DFT results

With r²SCAN, we obtain for the Mn3Co3Ga2(001) surface (space group Pmmm) a surface energy of 1.8 J/m2.
With r²SCAN, we obtain for TaNb2O5 (space group R-3m) a volume of 12 Å³/atom.
With r²SCAN, we obtain for the Sr4Be3Si20(100) surface (space group Pm-3n) a surface energy of 1.0 J/m2.
Calculations on Sc2Te2Se (space group C2/c) with r2SCAN+rVV10 yield a density of 5.07 g/cm³, an energy above competing phases of 9 meV/atom and a cohesive energy of 4.84 eV/atom.
With HSE, we obtain for Ba2MnSi2O7Cl (space group P4bm) a largest atomic moment of 3.26 μB, a magnetisation of 0.00 T and a lead of parallel spins over the best other order of -28 meV per magnetic atom.
With GGA-PBEsol, we obtain for Ca2FeRh4B4 (space group Fmmm) a bulk modulus of 160 GPa.
Calculations on FeGa4 (space group Im-3m) with r²SCAN yield a net moment of 0.4 μB/atom.
With derived from DFT (r2SCAN), we obtain for Zr7O8N4 (space group P1) a band gap of the r2SCAN run from which G0W0 starts of 3.29 eV.
With r2SCAN+U, we obtain for FeScTaO5 (space group Cmc21) an energy of formation of -3.0 eV/atom.
With r²SCAN, we obtain for ScTi15N16S8 (space group P3m1) a net moment of 0.0 μB/atom.
With r2SCAN+U+rVV10, we obtain for Mo2O2BrCl5 (space group Cm) a bulk modulus of 17 GPa.
With diffusion Monte Carlo on cohesion (with LDA's fixed nodes, against r2SCAN), we obtain for rock-salt calcium sulfide a correction by diffusion Monte Carlo to the cohesive energy of -0.15 eV per atom.